Calculated properties

When an O atom (in C9H24HfN3O3; bonded to H and O) of the adsorbed product of the step O-Hf(NEtMe)3* + O3 → O-Hf(NEtMe)2(NMeCHMe-OOOH)* (earlier: Hf(NEtMe)4 binds at O-H and loses NEtMe as HNEtMe) on α-cristobalite SiO2(101) surface with 4.9 single silanol groups per nm² (adsorbate coverage of 0.61 per nm²) is calculated with r2SCAN on r2SCAN+rVV10 geometries (remark: the product may have lower forms; less sure, as electrons probably drifted into a level that the hole pulls down), the Bader charge of O with the core hole (hole charge included) is -0.45 e and the increase in the adsorbate's Bader electron population with the core hole (an overestimate of the charge transfer) is 0.09. When an O atom (in C5HF6O2; bonded to C, and to Ga of the surface) of reacted hexafluoroacetylacetone (enol) (split into C5HF6O2 (on Ga and O) and H (on O)) on adsorbate-free β-Ga2O3(010) (adsorbate coverage of 0.73 per nm²) is calculated with r2SCAN on r2SCAN+rVV10 geometries (remark: the surface is metastable, as it has a lower form; other products may be lower), the Bader charge on O in the ground state is -1.23 e, the Bader charge of O with the core hole (hole charge included) is -0.71 e and the increase in the adsorbate's Bader electron population with the core hole (an overestimate of the charge transfer) is 0.35. We ran r²SCAN on a hafnium dopant on an indium site next to a zinc monovacancy in InGaZnO4 [P2/m, No. 10] (row-ordered Ga/Zn, charge state -1, at the In site coordinated by 6 O (2.17–2.23 Å)) and found that its atoms-in-molecules (AIM) charge of one oxygen atom 1.3 Å from the defect's center is -1.24 e, its atoms-in-molecules (AIM) charge of one oxygen atom 1.5 Å from the defect's center is -1.28 e, its atoms-in-molecules (AIM) charge of one oxygen atom 2.7 Å from the defect's center is -1.30 e, its atoms-in-molecules (AIM) charge of one oxygen atom 2.8 Å from the defect's center is -1.32 e, its atoms-in-molecules (AIM) charge of one zinc atom 2.8 Å from the defect's center is 1.34 e and its atoms-in-molecules (AIM) charge of one gallium atom 2.9 Å from the defect's center is 1.93 e. When a surface O atom (bonded to H, and to C of the adsorbate; donating an H bond to O; 0.5 Å above the adsorbate-free surface's top heavy atom) beside reacted CO2 (turned into CHO3 (with OH from the slab, on Hf)) on amorphous HfO2 with 6.7 OH per nm² (coverage 0.84 per nm²) is calculated with r2SCAN on r2SCAN+rVV10 geometries (remark: one small patch, and a learned potential made the glass; other products may be lower), the Bader charge on O in the ground state is -1.26 e and the Bader charge of O with the core hole (hole charge included) is -0.74 e. When a surface O atom (bonded to H and 2 Al, and to Ge of the adsorbate; donating 2 H bonds to O; 0.1 Å above the adsorbate-free surface's top heavy atom) beside intact adsorbed GeCl2 on hydroxylated α-Al2O3(0001) slab carrying 15.3 bridging OH groups per square nanometer of surface (adsorbate coverage of 0.73 per nm²) is calculated with r2SCAN on r2SCAN+rVV10 geometries, the Bader charge on O in the ground state is -1.46 e and the Bader charge of O with the core hole (hole charge included) is -0.93 e. We ran r2SCAN on r2SCAN+rVV10 geometries on a surface O atom (bonded to H and 2 Zr, and to Mo of the adsorbate; 0.1 Å above the adsorbate-free surface's top heavy atom) beside the adsorbed product of the step O-H* + MoO2Cl2 → O-MoO2Cl* + HCl on OH-terminated m-ZrO2(001) (7.5 bridging OH nm⁻²) (adsorbate coverage of 0.93 per nm²) (remark: the product may have lower forms) and found that its Bader charge on O in the ground state is -1.36 e and its Bader charge of O with the core hole (hole charge included) is -0.87 e. When a surface O atom (bonded to Ti; accepting an H bond from N, accepting 2 H bonds from O; 0.2 Å below the adsorbate-free surface's top heavy atom) beside reacted NH3 (turned into NH4 (with H from the slab, with no bond to the surface)) on hydroxylated anatase TiO2 (001) facet with 4.7 singly coordinated OH groups per nm² (adsorbate coverage of 0.78 per nm²) is calculated with r2SCAN on r2SCAN+rVV10 geometries (remark: the real surface's full reconstruction is left out; other products may be lower), the Bader charge on O in the ground state is -1.11 e and the Bader charge of O with the core hole (hole charge included) is -0.70 e. When an O atom (bonded to C, and to Ru of the surface; one of 2 alike) of intact adsorbed CO2 on bare Ru(0001) (coverage 0.99 per nm²) is calculated with r2SCAN on r2SCAN+rVV10 geometries, the Bader charge on O in the ground state is -1.09 e, the Bader charge of O with the core hole (hole charge included) is -0.73 e and the increase in the adsorbate's Bader electron population with the core hole (an overestimate of the charge transfer) is 0.76.